Simulation summary

[PBEsol ΔSCF on r2SCAN+rVV10 geometries] bare anatase-phase TiO2 (101) substrate, surface O atom (bonded to 3 Ti, and to Ta of the adsorbate; 0.5 Å below the adsorbate-free surface's top heavy atom) beside the adsorbed product of the step Ta(NMe2)5 → Ta(NMe2)4* + NMe2*, areal coverage of 0.86 per square nanometer (remark: its lab check passed, but had no case like this; the product may have lower forms): E_B(O 1s) (adsorbate-free surface E_vac = 0, calibrated to one experimental line) = 535.96 eV, oxygen 1s core-electron binding energy shift (ΔCEBE) from the same level in the substrate = 0.29 eV
[r2SCAN with HSE06 band edges + a polaron self-interaction correction] C1 N4 Si2 (Aea2, orthorhombic), Be dopant on a Si site (remark: such peaks were too low in GaN): peak emission energy E_em for electron capture at charge -1 (if radiative) = 2.50 eV
[r2SCAN+rVV10] titanium substituting for nickel at the coincidence interface of NiAl(110) with two graphene layers, energetically preferred site, 1.04 nm² of interface per solute atom, supercell of 9:20 surface unit cells, rotated 30°, graphene strain 0.8% and -1.2% (remark: an idealized interface, with no sites tried inside the graphene): d_min(Ti-C) at the Ti solute = 2.56 Å, d_min(Ti-Al) at the Ti solute = 2.80 Å, d_min(Ti-Ni) at the Ti solute = 3.11 Å, net atomic charge of the Ti solute (Bader) = 1.06 e, Hirshfeld magnetic moment on the Ti solute atom = 0.98 μ_B, Voronoi cell volume of the Ti solute = 16.5 Å³
[transition-state theory on HSE06-D3(BJ)//r2SCAN+rVV10 with a CCSD(T) cluster correction] α-quartz SiO2(10-10) with 7.6 vicinal silanols per 100 Å², etch step (*O)3SiF + H2O(g) → (*O)2SiF(OH) + *OH (H2O breaking the Si-O back bond), cell area 1.31 nm² (remark: r2SCAN+rVV10 missed its lab check on barriers): base-10 logarithm of the reaction rate in s⁻¹ per unoccupied site, starting from the gaseous reactant at 1 Torr and 250 °C = -8.6, base-10 logarithm of the reaction rate in s⁻¹ per unoccupied site, starting from the gaseous reactant at 1 Torr and 600 °C = -4.5, log10 of the rate constant in s⁻¹ for reaction from the adsorbed state at 25 °C = -17.0, log10 of the rate constant in s⁻¹ for reaction from the adsorbed state at 250 °C = -4.6, log10 of the rate constant in s⁻¹ for reaction from the adsorbed state at 600 °C = 2.0